Computed values

Within r²SCAN, CaRhTeO6 (P312) is found to have a density of 5.22 g/cm³, an energy above competing phases of 15 meV/atom and a cohesive energy of 4.59 eV/atom.

LuPaO4 (R-3m) was studied in r²SCAN, where its density equals 10.27 g/cm³, its energy above competing phases equals 18 meV/atom and its cohesive energy equals 7.64 eV/atom.

Within r²SCAN, ScHfSi2 (Amm2) is found to have a density of 6.68 g/cm³, an energy above competing phases of 17 meV/atom, a cohesive energy of 5.80 eV/atom and a states at Fermi level of 0.37 per eV per atom.

Within r²SCAN, V16Cd8C11 (R-3m) is found to have a density of 7.09 g/cm³, an energy above competing phases of 35 meV/atom, a cohesive energy of 5.21 eV/atom and a states at Fermi level of 0.45 per eV per atom.

Sc6Ge7Br (Pmmn) was studied in r2SCAN+rVV10, where its density equals 5.10 g/cm³, its energy above competing phases equals 39 meV/atom, its cohesive energy equals 4.84 eV/atom and its states at Fermi level equals 0.43 per eV per atom.

Within r²SCAN, TiVC (I-42d) is found to have a density of 5.11 g/cm³, an energy above competing phases of 69 meV/atom, a cohesive energy of 6.28 eV/atom and a states at Fermi level of 0.44 per eV per atom.

ordered HfTaCuGeSi2Se0.5S0.5 (P4mm) was studied in r²SCAN, where its density equals 9.17 g/cm³, its energy above competing phases equals 47 meV/atom, its cohesive energy equals 5.53 eV/atom and its states at Fermi level equals 0.16 per eV per atom.

Na3CdOF3 (P4/mmm) was studied in r²SCAN, where its density equals 4.26 g/cm³, its energy above competing phases equals 39 meV/atom and its cohesive energy equals 3.71 eV/atom.

Al3AsP2 (Cmc21) was studied in r²SCAN, where its density equals 2.83 g/cm³, its energy above competing phases equals 8 meV/atom and its cohesive energy equals 4.10 eV/atom.

Sr5GeTe3 (Cmcm) was studied in r2SCAN+rVV10, where its density equals 4.35 g/cm³, its energy above competing phases equals 98 meV/atom and its cohesive energy equals 3.85 eV/atom.

Within r²SCAN, ordered NbAlGe0.5Si0.5 (Pmma) is found to have a density of 5.92 g/cm³, an energy above competing phases of 74 meV/atom, a cohesive energy of 5.18 eV/atom and a states at Fermi level of 0.24 per eV per atom.

PtBiSb (P3m1) was studied in r2SCAN+D4, where its density equals 11.45 g/cm³, its energy above competing phases equals 120 meV/atom and its states at Fermi level equals 0.54 per eV per atom.